Simulation summary

| Crystal | Case | Theory | Remark | Result |
|---|---|---|---|---|
| low-density amorphous structure of InGaZnO$_4$ at 4.75 grams per cubic centimetre | In atom (with a share of the trapped electrons; neighbours O at 2.09, 2.11, 2.22 and 2.33 Å; nearest metal In at 2.86 Å; 2.14 Å from the defect) at an O vacancy (charge 0; the missing O was bonded to 3 In; nearest metals In at 1.9 Å, In at 2.1 Å, In at 2.4 Å, Ga at 3.3 Å and Ga at 3.6 Å) | LAK on r2SCAN geometries | such values missed their lab check, which had only other elements; a learned potential made the glass; the sign means little, as η is near 1 | nuclear quadrupole interaction constant C_Q(¹¹⁵In) -298 MHz; EFG asymmetry parameter η 0.93 |
| amorphous In-Ga mixed oxide with a molar In-to-Ga ratio of 1:1 | In atom (bonded to 5 O at 2.02 to 2.49 Å), sample 3, generated by quenching, no defect introduced | r2SCAN with semicore states | such values missed their lab check, which had only other elements; a learned potential made the glass | nuclear quadrupole interaction constant C_Q(¹¹⁵In) 323 MHz |
| amorphous phase of In-Ga-Zn-O with 5:1:6 cation stoichiometry | In atom (bonded to 6 O; to 5 O without the defect; 3.48 Å from the defect) at interstitial H (charge +1; as a hydroxyl; nearest metals Zn at 2.5 Å, In at 2.6 Å, In at 2.7 Å, In at 3.1 Å and Ga at 3.2 Å) | HSE06 on r2SCAN geometries | such values missed their lab check, which had only other elements; a learned potential made the glass | nuclear quadrupole interaction constant C_Q(¹¹⁵In) -324 MHz |
| amorphous phase of In-Ga-Zn-O with 2:1:1 cation stoichiometry | In atom (bonded to 5 O at 2.05 to 2.20 Å), sample 7, generated by quenching, no defect introduced | r2SCAN meta-GGA | such values missed their lab check, which had only other elements; a learned potential made the glass; the sign means little, as η is near 1 | nuclear quadrupole interaction constant C_Q(¹¹⁵In) 137 MHz; EFG asymmetry parameter η 0.91 |
| amorphous In-Ga mixed oxide with a molar In-to-Ga ratio of 3:1 | In atom (bonded to 5 O; 3.68 Å from the defect) at an O vacancy (charge +2; the missing O was bonded to 3 In; nearest metals In at 2.2 Å, In at 2.3 Å, In at 2.3 Å, In at 3.6 Å and In at 3.6 Å) | LAK on r2SCAN geometries | such values missed their lab check, which had only other elements; a learned potential made the glass | nuclear quadrupole interaction constant C_Q(¹¹⁵In) -241 MHz |
| amorphous In-Zn mixed oxide with a molar In-to-Zn ratio of 5:1 | In atom (bonded to 5 O; 2.70 Å from the defect) at interstitial H (charge -1; as H on metal; nearest metals In at 2.0 Å, In at 2.0 Å, In at 2.7 Å, In at 3.1 Å and In at 3.2 Å) | HSE06 on r2SCAN geometries | such values missed their lab check, which had only other elements; a learned potential made the glass; usually not the lowest form at this charge; includes a lasting rearrangement of the glass; the sign means little, as η is near 1 | nuclear quadrupole interaction constant C_Q(¹¹⁵In) 266 MHz |
| amorphous In-Zn oxide (In:Zn = 1:3) | In atom (bonded to 5 O; 3.87 Å from the defect) at an O vacancy holding one H (charge -1; as H on metal; the missing O was bonded to 2 In and 2 Zn; nearest metals Zn at 1.8 Å, In at 2.0 Å, In at 2.3 Å, Zn at 2.4 Å and Zn at 3.3 Å) | HSE06 on r2SCAN geometries | such values missed their lab check, which had only other elements; a learned potential made the glass; it may ionize in a larger cell; metals trap two of the electrons, and in HSE06 such forms are almost never as stable as charge +1 | nuclear quadrupole interaction constant C_Q(¹¹⁵In) 89 MHz |
| amorphous phase of In-Ga-Zn-O with 10:1:1 cation stoichiometry | In atom (bonded to 6 O; 3.68 Å from the defect) at interstitial H (charge -1; as a hydroxyl; nearest metals In at 2.6 Å, In at 2.6 Å, In at 2.8 Å, In at 2.9 Å and In at 3.0 Å) | r2SCAN meta-GGA | such values missed their lab check, which had only other elements; a learned potential made the glass; it may ionize in a larger cell; metals trap two of the electrons, and in HSE06 such forms are almost never as stable as charge +1; includes a lasting rearrangement of the glass | nuclear quadrupole interaction constant C_Q(¹¹⁵In) 163 MHz; EFG asymmetry parameter η 0.47 |
| amorphous In-Ga-Zn oxide (In:Ga:Zn = 3:1:2) | In atom (bonded to 5 O; 3.40 Å from the defect) at interstitial H (charge -1; as H on metal; nearest metals Zn at 1.7 Å, Ga at 1.8 Å, In at 2.6 Å, Ga at 3.2 Å and Zn at 3.2 Å) | r2SCAN meta-GGA | such values missed their lab check, which had only other elements; a learned potential made the glass; usually not the lowest form at this charge | nuclear quadrupole interaction constant C_Q(¹¹⁵In) -294 MHz; EFG asymmetry parameter η 0.56 |
| amorphous phase of In-Ga-Zn-O with 4:1:1 cation stoichiometry | In atom (bonded to 5 O; to 6 O without the defect; 2.67 Å from the defect) at an O vacancy holding one H (charge -1; as H on metal; the missing O was bonded to 2 In, 1 Ga and 1 Zn; nearest metals Zn at 1.8 Å, In at 1.8 Å, Zn at 2.5 Å, In at 2.7 Å and In at 3.5 Å) | r2SCAN meta-GGA | such values missed their lab check, which had only other elements; a learned potential made the glass; it may ionize in a larger cell; metals trap two of the electrons, and in HSE06 such forms are almost never as stable as charge +1 | nuclear quadrupole interaction constant C_Q(¹¹⁵In) 205 MHz; EFG asymmetry parameter η 0.07 |
| amorphous In-Ga-Zn oxide (In:Ga:Zn = 5:1:3) | In atom (bonded to 6 O; 2.72 Å from the defect) at interstitial H (charge -1; as H on metal; nearest metals In at 1.8 Å, Zn at 1.9 Å, In at 2.7 Å, Zn at 2.8 Å and Zn at 3.6 Å) | r2SCAN meta-GGA | such values missed their lab check, which had only other elements; a learned potential made the glass; usually not the lowest form at this charge | nuclear quadrupole interaction constant C_Q(¹¹⁵In) -192 MHz; EFG asymmetry parameter η 0.22 |
| In$_2$O$_3$ in the amorphous phase | In atom (bonded to 6 O at 2.07 to 2.28 Å), sample 4, generated by quenching, no defect introduced | r2SCAN meta-GGA | such values missed their lab check, which had only other elements; a learned potential made the glass | nuclear quadrupole interaction constant C_Q(¹¹⁵In) -192 MHz; EFG asymmetry parameter η 0.61 |